Ti2Pt3 (space group Cmcm), (010) surface
functional: r2SCAN
E<sub>surf</sub>: 1.66 J m⁻²